First-principles data

Q: What does r²SCAN+rVV10 give for the band of the Mo-O stretch of O bonded to Mo (one mode per cell) at the reacting site after the step MoO2Cl* → MoO2* + Cl* (earlier: MoO2Cl2 dissociates at its bond to Cl) on pristine Ge(100) in the p(2×2) asymmetric-dimer structure (A$_{cell}$ = 1.3 nm²) (remark: the product may have lower forms)?
A: The mean bond distance of the stretching bonds is 1.690 Å and the Cartesian harmonic force constant k coupling the two atoms along their bond is 44.5 eV/Å².

Task: estimate the ωB97X-D3(BJ) result for the transition state of the gas-phase protolysis Hf(NH2)I3 + NH3 → Hf(NH2)2I2 + HI (singlet path).
Answer: absolute value of the imaginary frequency 89 cm-1 and overall charge on the first reactant's atoms by Hirshfeld (stockholder) partitioning 0.02 e